formula, case, functional, highest filled level relative to the vacuum (on the atom's side) [eV], lowest empty level relative to the vacuum (on the atom's side) [eV]
"1H-MoTe2 monolayer, free-standing, with one top-side Te point vacancy and one Bi atom", "where it lands from above, in a periodic sheet of 62 atoms", HSE06+rVV10 on r2SCAN+rVV10 geometries, -5.26, -4.72